Simulation summary

Zr2MoWTe16 (space group I422) / SCAN (remark: doubtful: it includes the strain energy of another functional's geometry) / energy of mixing from ZrWTe8 and ZrMoTe8 in the P422 structure: -0.226 meV/atom